DFT results

At the r2SCAN+rVV10 + transition-state theory with a kT/h prefactor level, oxygen vacancy near the interface of silicon (110) with SiO2 (5.0 Å into the amorphous SiO2 from interface 1, total charge 0, reaction: Si-Si + a free H atom → Si• + H-Si, or a bridge of H) (remark: one path at one site in one model; not checked against measurements) shows a log10 of the ZPE-corrected forward rate constant in s⁻¹ at 125 °C of -0.5, a log10 of the ZPE-corrected forward rate constant in s⁻¹ at 400 °C of 5.2, a common logarithm of the zero-point-corrected back-reaction rate in s⁻¹ at 125 °C of -16.6 and a common logarithm of the zero-point-corrected back-reaction rate in s⁻¹ at 400 °C of -4.3.